DFT results

| compound | symmetry | case | functional | remark | initial-state La 3d binding-energy shift from the perfect crystal (mean over 2 atoms 3.3 Å from the defect's centre) [eV] | initial-state La 3d binding-energy shift from the perfect crystal (mean over 2 atoms 4.8 Å from the defect's centre) [eV] |
|---|---|---|---|---|---|---|
| hexagonal La2O3 | P-3m1 | Ge on La's site next to Si on La's site, charge 0 | r²SCAN | such values missed their lab check, which had only other elements | 0.07 | 0.09 |